When an isolated neutral Zn–Kr atom pair (lowest electronic state found, relative to the separate atoms) is calculated with scalar-relativistic LDA (remark: not checked against measurements), the interaction energy ΔE_int at 0.25 Å is 10928.0 eV, the interaction energy ΔE_int at 0.3 Å is 7129.5 eV, the interaction energy ΔE_int at 0.35 Å is 4727.1 eV, the interaction energy ΔE_int at 0.4 Å is 3287.0 eV, the interaction energy ΔE_int at 0.45 Å is 2359.6 eV and the interaction energy ΔE_int at 0.5 Å is 1717.7 eV. When an isolated pair of neutral Na and Tl atoms (lowest electronic state found, relative to the separate atoms) is calculated with scalar-relativistic Hartree-Fock (remark: not checked against measurements; lacks spin-orbit coupling, which matters here), the interaction energy ΔE_int at 2.6 Å is 0.291 eV and the interaction energy ΔE_int at 2.8 Å is 0.047 eV. We ran scalar-relativistic Hartree-Fock on an isolated neutral Rh–Ag atom pair (lowest electronic state found, relative to the separate atoms) (remark: not checked against measurements) and found that its interaction energy ΔE_int at 0.8 Å is 577.4 eV, its interaction energy ΔE_int at 0.9 Å is 347.3 eV, its interaction energy ΔE_int at 1 Å is 218.0 eV, its interaction energy ΔE_int at 1.1 Å is 141.6 eV, its interaction energy ΔE_int at 1.2 Å is 93.36 eV and its interaction energy ΔE_int at 1.3 Å is 62.44 eV. When an isolated pair of neutral He and Te atoms (lowest electronic state found, relative to the separate atoms) is calculated with scalar-relativistic r²SCAN (remark: not checked against measurements), the interaction energy ΔE_int at 0.35 Å is 624.8 eV, the interaction energy ΔE_int at 0.4 Å is 445.3 eV, the interaction energy ΔE_int at 0.45 Å is 327.7 eV, the interaction energy ΔE_int at 0.5 Å is 247.9 eV, the interaction energy ΔE_int at 0.6 Å is 149.8 eV and the interaction energy ΔE_int at 0.7 Å is 93.07 eV.